Simulation summary

Within r2SCAN+rVV10, the removal of one surface atom as GeCl2(g) on Ge(110) with one H on every top Ge atom after H→Cl exchange of 4.4 per nm² (1.36 nm² slab cell) (remark: not checked against measurements; an upper bound) is found to have an E_rem, lowest value among the sites found, any ligands sourced from the surface of 3.67 eV.

Within r2SCAN+rVV10, the removal of one surface atom as GeH3(g) on Si0.5Ge0.5(100)-(2×1) with one H per dimer atom, at an adsorbed HCl amount of 4.9 nm⁻² (1.23 nm² slab cell) (remark: not checked against measurements; a rebuilt layer, which a real surface needn't reach; an upper bound; one random arrangement of the alloy) is found to have an E_rem, lowest value among the sites found, any ligands sourced from the surface of 2.79 eV.